First-principles data

[r2SCAN meta-GGA] Cs4AuIBr2 (P2/m): Eg (r2SCAN, no SOC) = 3.70 eV
[r2SCAN meta-GGA] K3Cu(CN)4 (R3c): Eg (r2SCAN, no SOC) = 4.40 eV
[r2SCAN meta-GGA] MgScInCl6 (P-31c): Eg (r2SCAN, no SOC) = 2.73 eV
[r2SCAN meta-GGA] double perovskite NaCa2IO6: Eg (r2SCAN, no SOC) = 3.71 eV
[r2SCAN meta-GGA] K3GaTe3 (P2_1/c): Eg (r2SCAN, no SOC) = 1.87 eV
[r2SCAN meta-GGA] LaCuSe2 (P2_1/c): Eg (r2SCAN, no SOC) = 0.23 eV
[r2SCAN meta-GGA] Na2VPN4 (I-4): Eg (r2SCAN, no SOC) = 2.18 eV
[r2SCAN meta-GGA] Li3ReH8 (Cm): Eg (r2SCAN, no SOC) = 2.60 eV
[r2SCAN meta-GGA] C2H18F6N8O2Si (P-1): Eg (r2SCAN, no SOC) = 5.77 eV
[r2SCAN meta-GGA] AgNpO4 (P2_1/c): Eg (r2SCAN, no SOC) = 0.52 eV
[r2SCAN meta-GGA] RbK2NaCl4 (Cmcm): Eg (r2SCAN, no SOC) = 5.46 eV
[r2SCAN meta-GGA] RbH2SI (Pmma): Eg (r2SCAN, no SOC) = 4.36 eV
[r2SCAN meta-GGA] In2SnI2Cl2 (Immm): Eg (r2SCAN, no SOC) = 1.56 eV
[r2SCAN meta-GGA] Rb3K2CuAs2 (R-3m): Eg (r2SCAN, no SOC) = 1.24 eV
[r2SCAN meta-GGA] KGeICl2 (P2_1/m): Eg (r2SCAN, no SOC) = 2.40 eV
[r2SCAN meta-GGA] PdS6Br2 (P-1): Eg (r2SCAN, no SOC) = 1.20 eV